First-principles data

At the DFT (r2SCAN) level, Nb4C3P (space group P63/mmc) shows an ε″ (interband, 3 eV) of 14 and an ε″ (interband, 5 eV) of 11.

At the DFT (r2SCAN) level, Co3Si2Y (space group Imma) shows an ε″ (interband, 0.5 eV) of 61, an ε″ (interband, 0.75 eV) of 40, an ε″ (interband, 1 eV) of 32, an ε″ (interband, 1.25 eV) of 29, an ε″ (interband, 1.5 eV) of 25 and an ε″ (interband, 2 eV) of 17.

According to r2SCAN+U, CuNiO2 (space group P6_3/mmc) has an ε″ (interband, 0.5 eV) of 26, an ε″ (interband, 0.75 eV) of 4.9, an ε″ (interband, 1 eV) of 4.2, an ε″ (interband, 1.25 eV) of 5.2, an ε″ (interband, 1.5 eV) of 4.0 and an ε″ (interband, 2 eV) of 4.6.

At the DFT (r2SCAN) level, molybdenum diphosphide (space group C2/m) shows an ε″ (interband, 3 eV) of 15 and an ε″ (interband, 5 eV) of 20.